- monoclinic Na4MgTeO6 (#5), Sb_{Te}: r2SCAN with HSE06 band edges (remark: further charges may be stable) unpaired-spin count for q = 0 1, unpaired-spin count for q = -1 0.00
- tetragonal lutetium tantalate (#88), N_{O}: r2SCAN with HSE06 band edges (remark: further charges may be stable) unpaired-spin count for q = +3 0.00, unpaired-spin count for q = +2 1, unpaired-spin count for q = -1 0.00
- orthorhombic magnesium metagermanate (#61), Sb_{Ge}, crystallographic site 8c, frac. coords. [0.04, 0.73, 0.65]: r2SCAN with HSE06 band edges unpaired-spin count for q = +1 0.00, unpaired-spin count for q = 0 1, unpaired-spin count for q = -1 0.00
- triclinic ordered Hf0.5Zr0.5O2 (#2), Al_{Zr}: r2SCAN with HSE06 band edges unpaired-spin count for q = +1 0.00, unpaired-spin count for q = 0 1, unpaired-spin count for q = -1 0.00